Computed values

We ran DD-PBE0 on HSE06 geometries on the C_{O} defect in sapphire (Al₂O₃) (charge +3, spin 1/2, about C1 symmetry, nucleus: Al with 5 O at 1.85 to 1.97 Å and 1 C at 2.18 Å, 2.18 Å from the atom with the most spin) and found that its e²qQ/h of ²⁷Al is 5.25 MHz and its spin density integrated over the atom's Voronoi cell is 0.030 electrons. When Si on N's site in wurtzite AlN in P63mc (charge 0, spin 1/2, about C1 symmetry, nucleus: Al with 3 N at 1.87 to 1.88 Å and 1 Si at 2.22 Å, 2.22 Å from the atom with the most spin) is calculated with HSE, the e²qQ/h of ²⁷Al is -2.30 MHz, the quadrupole asymmetry parameter is 0.83, the spin density integrated over the atom's Voronoi cell is 0.011 electrons, the s-projected spin magnetization within the atom's PAW sphere is -0.002 electrons, the integrated p spin density inside the atomic PAW sphere is -0.002 electrons and the atomic d spin population ρ_d (PAW sphere) is 0.003 electrons.